First-principles data

Task: estimate the DD-PBE0 result for ZrSn2SiO8 (Cmm2).
Answer: theoretical minimum direct band gap 4.265 eV

Q: What does hybrid DFT (HSE06) give for Sr4CdO5 (I4/mmm)?
A: The theoretical minimum direct band gap is 3.341 eV.